- Ru2CuO6 in P42/mnm, (100) surface, 9.0 Å film: DFT (PBEsol) surface energy 1.25 J/m^2
- Mn10FeOs in P1: r2SCAN+rVV10 DOS within ~0.4 eV of E_F 1.240 states/eV per atom
- ZrNbTe4 in P-3m1, neutral zirconium vacancy, 24-atom cell: DFT (r2SCAN) DOS within ~0.4 eV of E_F 0.633 states/eV per atom
- xifengite (Fe5Si3), silicon-site palladium, 16.7% Pd: hybrid DFT (HSE06) DOS within ~0.4 eV of E_F 0.302 states/eV per atom, spin polarization near E_F -39.94 %, net magnetic moment of the simulation cell (spin only) 25.2 μ_B, highest spin magnetic moment among all atomic sites 3.043 μ_B
- Sc2TiMnSi2 in P-4m2: DFT (r2SCAN) (remark: doubtful) V/N 17.4 Å^3/atom
- TaRhSi in Pnma, tantalum-site niobium, 1 in 8: DFT (PBEsol) (remark: doubtful: the average over energy may be far from the value at the Fermi level itself, and can even change the other way) DOS within ~0.4 eV of E_F 0.352 states/eV per atom
- InAl2As2Sb in Pm, Ti substituting for In (next to 3 As and 1 Sb), 1 in 4: hybrid DFT (HSE06) theoretical maximum gap around the Fermi energy 1.216 eV, theoretical energy of the lowest unoccupied state relative to the highest occupied state 1.216 eV, net magnetic moment of the simulation cell (spin only) 1 μ_B, highest spin magnetic moment among all atomic sites 0.897 μ_B
- Mg3Bi2 in R-3c: DFT (PBEsol) V/N 28.0 Å^3/atom
- Rb4K2Fe2O5 in Cm, potassium-site barium, 1 in 4: DFT (r2SCAN) (remark: doubtful: it includes the strain energy of another functional's geometry) ΔE_sub -0.04 eV
- In3Ga2As4Sb in Cm, (010) facet, 4.2 Å film: hybrid DFT (HSE06) nearest-neighbor distance averaged over all atoms 2.494 Å, separation of the film's two opposite outermost atomic planes 3.331 Å, smallest interatomic separation 2.402 Å
- CoCuSn4 in R-3m, (11-20) facet, 6.6 Å film: DFT-LDA DOS within ~0.2 eV of E_F 0.771 states/eV per atom
- Hf2VC3 in P-3m1, (10-10) facet, 5.5 Å film: v2-sregTM DOS within ~0.2 eV of E_F 0.302 states/eV per atom
- RuCu4Au4 in I4/mmm: DFT (r2SCAN) ΔE_f 0.13 eV/atom
- Pt3Ni7 in Pmm2, (110) facet, 6.3 Å film: hybrid DFT (HSE06) (remark: doubtful: the cells may be in different spin or electronic states, so their differences needn't come from the stated change) DOS within ~0.2 eV of E_F 0.303 states/eV per atom, spin polarization near E_F -20.38 %, highest spin magnetic moment among all atomic sites 1.429 μ_B
- Pb3SnS4 in R-3m: DFT-LDA (remark: doubtful: the gap is so narrow that the bands may be crossed or inverted) theoretical bandgap energy 0.02 eV
- InAlTe3 in P21/c, (010) facet, 16.2 Å film: DFT (r2SCAN) (remark: doubtful: the cells may differ in a second way, such as a distortion that only some of them made, so their differences needn't come from the stated change) electron affinity (EA) 4.55 eV